According to PBE, Sr₄ZrTi₃O₁₂ (space group Im3̄m) (remark: doubtful: the cell and its end members may not have kept one structure) has a SrTiO₃–SrZrO₃ mixing energy (Pm3̄m endmembers as reference) of 11.06 meV/atom.